According to HSE06, Ir<sub>Si</sub> in quartz (silica) (#154) (charge -3, spin 1, about C1 symmetry, nucleus: O with 2 Si at 1.61 Å, 3.37 Å from the atom with the most spin) (remark: the ground state is unsure) has an isotropic hyperfine parameter a for ¹⁷O of -4.60 MHz, an anisotropic ¹⁷O hyperfine coupling constant b (A∥ = a + 2b) of -0.78 MHz, a ¹⁷O C<sub>Q</sub> of -5.76 MHz, a η of 0.17, a local spin population from Voronoi analysis of 0.021 electrons and a s-orbital spin population in the atom's PAW sphere of 0.001 electrons.

According to r²SCAN on HSE06 geometries, Al<sub>Ti</sub> in antiferrodistortive strontium titanate (charge +1, spin 1, about C1 symmetry, nucleus: O with 2 Ti at 1.90 to 2.04 Å and 2 Sr at 2.67 to 2.72 Å, 2.72 Å from the atom with the most spin, mean of 2 alike) (remark: some of the distortion may be the host's own; in a test radical the isotropic part was over 25% off the all-electron value) has an isotropic hyperfine parameter a for ¹⁷O of -5.12 MHz and an anisotropic ¹⁷O hyperfine coupling constant b (A∥ = a + 2b) of -5.40 MHz.

According to DD-PBE0 on HSE06 geometries, Cr<sub>Hf</sub> in monoclinic hafnium oxide (#14) (charge 0, spin 1, about C1 symmetry, nucleus: O with 1 Cr at 1.80 Å and 2 Hf at 2.14 to 2.18 Å, 1.8 Å from the atom with the most spin) has an isotropic hyperfine parameter a for ¹⁷O of 5.58 MHz, an anisotropic ¹⁷O hyperfine coupling constant b (A∥ = a + 2b) of -6.20 MHz, a ¹⁷O C<sub>Q</sub> of -3.16 MHz and a local spin population from Voronoi analysis of -0.033 electrons.

According to HSE06, the F<sub>O</sub>-V<sub>Ga</sub> associate in beta-gallium oxide (charge +1, spin 3/2, on the Ga site with 4 O at a mean 1.84 Å and the O site with 3 Ga at a mean 1.91 Å, about Cs symmetry, nucleus: O with 3 Ga at 1.85 to 1.96 Å, 2.53 Å from the atom with the most spin, mean of 2 alike) (remark: the ground state is unsure) has an isotropic hyperfine parameter a for ¹⁷O of -7.87 MHz, an anisotropic ¹⁷O hyperfine coupling constant b (A∥ = a + 2b) of -5.15 MHz, a ¹⁷O C<sub>Q</sub> of 4.55 MHz, a η of 0.05, a local spin population from Voronoi analysis of 0.084 electrons and a s-orbital spin population in the atom's PAW sphere of 0.004 electrons.

According to DD-PBE0 on HSE06 geometries, N on O's site next to a vacancy of O in α-Al2O3 (R-3c) (charge 0, spin 1/2, about C1 symmetry, nucleus: O with 4 Al at 1.85 to 1.98 Å, 1.85 Å from the atom with the most spin) has an isotropic hyperfine parameter a for ¹⁷O of -15.5 MHz, an anisotropic ¹⁷O hyperfine coupling constant b (A∥ = a + 2b) of -3.17 MHz, a ¹⁷O C<sub>Q</sub> of 2.30 MHz and a local spin population from Voronoi analysis of 0.023 electrons.

According to PBEsol on HSE06 geometries, C<sub>La</sub> in hexagonal lanthanum oxide (#164) (charge +3, spin 1, about C1 symmetry, nucleus: O with 5 La at 2.58 to 2.81 Å and 3 O at 2.73 to 2.92 Å, 4.26 Å from the atom with the most spin) (remark: a lower, rearranged state exists; not fully relaxed) has an isotropic hyperfine parameter a for ¹⁷O of -12.5 MHz, an anisotropic ¹⁷O hyperfine coupling constant b (A∥ = a + 2b) of -47.2 MHz, a ¹⁷O C<sub>Q</sub> of -10.8 MHz and a local spin population from Voronoi analysis of 0.665 electrons.

According to PBEsol on HSE06 geometries, V<sub>In</sub> in InGaZnO<sub>4</sub> (IGZO) (#10) (Ga and Zn ordered in rows, charge 0, spin 1/2, on the In site with 6 O at a mean 2.19 Å, about C1 symmetry, nucleus: O with 1 O at 1.31 Å, 1 Zn at 2.22 Å and 1 In at 2.39 Å, 1.31 Å from the atom with the most spin) (remark: the state is in doubt) has an isotropic hyperfine parameter a for ¹⁷O of -22.2 MHz, an anisotropic ¹⁷O hyperfine coupling constant b (A∥ = a + 2b) of -74.4 MHz and a local spin population from Voronoi analysis of 0.442 electrons.

According to r²SCAN on HSE06 geometries, N<sub>O</sub> in rutile tin dioxide (#136) (charge +2, spin 1/2, about C1 symmetry, nucleus: O with 3 Sn at 2.07 to 2.09 Å, 2.55 Å from the atom with the most spin) (remark: this charge is never the stable one; in a test radical the isotropic part was over 25% off the all-electron value) has an isotropic hyperfine parameter a for ¹⁷O of -7.89 MHz and an anisotropic ¹⁷O hyperfine coupling constant b (A∥ = a + 2b) of -10.6 MHz.

At the DD-PBE0 on HSE06 geometries level, the Al<sub>Zn</sub>-V<sub>Zn</sub> associate in wurtzite zinc oxide (#186) (charge 0, spin 1/2, about C1 symmetry, nucleus: O with 4 Zn at 1.96 to 1.99 Å, 3.0 Å from the atom with the most spin) shows an isotropic hyperfine parameter a for ¹⁷O of -4.14 MHz, an anisotropic ¹⁷O hyperfine coupling constant b (A∥ = a + 2b) of -6.06 MHz, a ¹⁷O C<sub>Q</sub> of -0.60 MHz and a local spin population from Voronoi analysis of 0.033 electrons.

At the HSE06 level, the O<sub>i</sub>-O<sub>i</sub> associate in HfZrO<sub>4</sub> (HZO) (#7) (polar orthorhombic phase, Hf and Zr in alternate (001) planes, charge -1, spin 1/2, about C1 symmetry, nucleus: O with 1 O at 2.01 Å, 2 Zr at 2.06 to 2.10 Å and 1 Hf at 2.31 Å, part of the defect, 2.01 Å from the atom with the most spin) (remark: this charge is never the stable one) shows an isotropic hyperfine parameter a for ¹⁷O of -85.7 MHz, an anisotropic ¹⁷O hyperfine coupling constant b (A∥ = a + 2b) of -61.1 MHz, a ¹⁷O C<sub>Q</sub> of -6.01 MHz, a η of 0.46, a local spin population from Voronoi analysis of 0.371 electrons and a s-orbital spin population in the atom's PAW sphere of 0.013 electrons.

According to PBEsol on HSE06 geometries, the N<sub>O</sub>-H<sub>i</sub> associate in HfSiO<sub>4</sub> (hafnium silicate) (#141) (charge -1, spin 1/2, about C1 symmetry, nucleus: O with 1 Si at 1.61 Å and 2 Hf at 2.21 Å, 2.21 Å from the atom with the most spin) (remark: this charge is never the stable one; not a gapped ground state in this method) has an isotropic hyperfine parameter a for ¹⁷O of 2.06 MHz, an anisotropic ¹⁷O hyperfine coupling constant b (A∥ = a + 2b) of -0.60 MHz, a ¹⁷O C<sub>Q</sub> of -2.31 MHz and a local spin population from Voronoi analysis of 0.025 electrons.